{"formula": "rhombohedral BaO₃Ti", "case": "-1.5% strain applied along the [0001] axis", "xc": "PW91", "me* [m_0]": 0.89, "experiment": "unstrained BaO3Ti (phase not stated): electron mass 10 m_e (smallest effective mass, slightly oxygen-deficient)"}
{"formula": "Ga₂InO₆Sc", "sg": "R3", "case": "+0.75% biaxial strain parallel to (0001)", "xc": "DFT-r2SCAN", "me* [m_0]": 0.30}